mBEEF run on Ba4MnO8Ta (Cmmm, #65), neutral H in an interstitial position, 28-atom supercell, referenced to the pure elements (remark: doubtful: it includes the strain energy of another functional's geometry) finished: formation energy = 0.43 eV
r²SCAN+rVV10 run on C3MoNbTa2 (R3m, #160), Mn replacing Ta (3-fold site), 1 of 8 replaced finished: density of states within about 0.4 eV of the Fermi level = 0.317 states/eV per atom, spin polarisation near the Fermi level = -1.92 %, net spin moment of the cell = 3.68 μB, largest spin moment on one atom = 3.345 μB
DFT (LDA) run on Ge2Ni7PdSi6 (Pm, #6), neutral Ge on the Ni site (next to 2 Ni, 2 Pd and 6 Si), 32-atom supercell, referenced to the pure elements (remark: doubtful: it includes the strain energy of another functional's geometry) finished: formation energy = 2.83 eV
hybrid DFT (HSE06) run on Cl2KTl (R3m, #160), (11-20)-oriented surface, 10.8 Å thin film finished: electron affinity = 1.51 eV
DFT (r2SCAN) run on AlNY3 (Pm-3m, #221), In replacing Al, 1 of 8 replaced finished: density of states within about 0.4 eV of the Fermi level = 0.378 states/eV per atom
hybrid DFT (HSE06) run on B2Ta2W (P4/mbm, #127), (100)-oriented surface, 15.2 Å thin film finished: work function = 4.24 eV
DFT (r2SCAN) run on MgSc4Zr (P4/mmm), Nb substituting for Sc (next to 8 Sc and 4 Zr), 1 in 16 finished: lattice constant a = 3.237 Å, lattice constant c = 13.55 Å, mean distance from the doped site to its 12 nearest neighbours = 3.171 Å, change in volume per atom = -1.742 %
BEEF-vdW run on Cu3SSe3Ta (R3m, #160) finished: volume = 23.5 Å³/atom
hybrid DFT (HSE06) run on Mg2Pd3Sn (P-3m1, #164), (10-10)-oriented surface, 15.6 Å thin film (remark: doubtful: it includes the strain energy of another functional's geometry) finished: surface energy = 1.14 J/m2
DFT (r2SCAN) run on full-Heusler NiRh2Sn, (110)-oriented surface, 8.6 Å thin film (remark: doubtful) finished: work function = 4.55 eV
r²SCAN+SOC run on Ge4Zr5 (P63/mcm, #193) finished: density of states within about 0.4 eV of the Fermi level = 0.484 states/eV per atom
DFT-PBEsol run on AgIn2SnSr (I4mm, #107), (100)-oriented surface, 6.9 Å thin film finished: theoretical band gap = 0.00 eV
r²SCAN+D3(BJ)-ATM run on AsGeSe (C2/m, #12), isolated sheet, layer count 3 finished: cleavage energy = 0.32 J/m2
hybrid DFT (HSE06) run on L11 PtCu (R-3m) finished: density of states within about 0.4 eV of the Fermi level = 0.302 states/eV per atom
DFT (r2SCAN) run on Ni3PtRh (Cm, #8) (remark: doubtful: the average over energy may be far from the value at the Fermi level itself, and can even change the other way) finished: density of states within about 0.4 eV of the Fermi level = 1.066 states/eV per atom
DFT-PBEsol run on As3BrCa2O12Pb3 (P63/m, #176) finished: hole mass (harmonic mean over directions) = 1.196 m_e, shear modulus (Hill average) = 27.02 GPa, Young's modulus (Hill average) = 71.06 GPa, elastic constant C11 = 93.68 GPa, elastic constant C12 = 33.88 GPa, elastic constant C13 = 52.12 GPa
HSE12 run on Ti6CoNi2Pd3 (Cmmm) finished: density of states within about 0.4 eV of the Fermi level = 0.716 states/eV per atom
hybrid DFT (HSE06) run on LiLuSTe (P3m1, #156), I replacing Te, 1 of 9 replaced (remark: doubtful) finished: net spin moment of the cell = 1 μB
PBEsol+DMFT run on FeGe4Ni (Cmmm, #65) finished: largest lasting moment of a d shell in the paramagnet = 0.615 μB, largest instantaneous moment of a d shell = 1.726 μB, mass enhancement of the quasiparticles = 1.826
DFT (r2SCAN) run on AuIn2Ni, (11-20)-cut slab, with a thickness of about 8 Å finished: density of states within about 0.2 eV of the Fermi level = 0.420 states/eV per atom
r²SCAN+D3(BJ) run on La3O3S (R-3, #148) finished: theoretical widest gap near the Fermi level = 2.844 eV, theoretical gap between filled and empty levels = 0.437 eV
DFT (r2SCAN) run on Mg4PdPtCu6 (R-3m) finished: lattice constant a = 4.857 Å, lattice constant c = 25.86 Å, density = 7.356 g/cm³, mean distance to the nearest neighbour = 2.593 Å, mean distance from Mg to its 16 nearest neighbours = 2.964 Å
HISS run on AlInO3 (R3c, #161), (11-20)-oriented surface, 5.1 Å thin film (remark: doubtful: it includes the strain energy of another functional's geometry) finished: surface energy = 1.43 J/m2
SCAN+rVV10 run on Fr2I4Sn, (100)-cut slab, around 12 Å in thickness, indices relative to the ordered structure's axes, outermost I exchanged for Br finished: ionization potential = 4.86 eV